{"formula": "TaI4", "sg": "C2/m, #12", "xc": "strained cells' stresses (r²SCAN+rVV10)", "longitudinal elastic modulus (AMSET input) [GPa]": 31}
{"formula": "AgPS", "sg": "Pnma, #62", "xc": "strained cells' stresses (r²SCAN+rVV10)", "longitudinal elastic modulus (AMSET input) [GPa]": 87}